Simulation summary

MgSeO4·3H2O (P213) | HSE06 | theoretical band-gap energy: 6.1 eV
K2Si4O9 (P-1) | r2SCAN | net spin moment: 0.0 Bohr magnetons per atom
K3SbO4 (P-1) | r2SCAN+rVV10 | atomic volume: 18 A^3/atom
Cd6ZnSb2Te4 (C2/c) | G₀W₀@r2SCAN (with r2SCAN's spin-orbit coupling added) | theoretical Eg^dir (G0W0+SOC): 0.80 eV | theoretical Eg,dir − Eg (G0W0+SOC): 0.00 eV
Ca2Ti5O9 (P1) | r2SCAN+U | mass density: 4.33 g/cc | energy above the convex hull of competing phases: 25 meV atom⁻¹
SnSi9 (P2/c) | r2SCAN | E_form: 0.1 eV/atom
Cu3WAsSe3 (R3m) | r2SCAN | atomic volume: 22 A^3/atom
L12 Fe3Ga | r2SCAN | largest atom-resolved magnetic moment: 2.60 μ_B | magnetic polarization J: 1.75 T | magnitude of the spin polarisation P at the Fermi energy: 48 % | energy change from FM to the most stable non-FM ordering: 155 meV per magnetic atom; vs experiment: Fe3Ga (Fm-3m): ordered moment 2.18 μB (for Fe, 298 K, site D)
PdCu3 (I4/mmm) | r2SCAN | G: 51 GPa | modulus of elasticity in tension: 139 GPa
ordered TiRu2Sn0.5Ge0.5 (I41/amd) | r2SCAN | mass density: 9.88 g/cc | energy above the convex hull of competing phases: 12 meV atom⁻¹ | energy of cohesion: 5.90 eV/atom
GdSn22SbO48 (Cm) | HSE06 | theoretical band-gap energy: 2.8 eV
Si3O3(PO4)2(01-12) slab (P-3c1) | r2SCAN+rVV10 | surface energy: 1.6 J m⁻²
LaSc3Ge2 (P4/nmm) | r2SCAN | net spin moment: 0.3 Bohr magnetons per atom
Cs2ThO3 (C2/m) | r2SCAN+rVV10, for its lowest face | surface energy γ: 0.50 J m⁻² | surface IP: 3.08 eV
Mg2Sn3O8 (P63mc) | r2SCAN | STH binding energy: 0.87 eV | self-trapped hole level depth: 2.03 eV
Hf5Sn3 (P63/mcm) | r2SCAN | G: 54 GPa | modulus of elasticity in tension: 141 GPa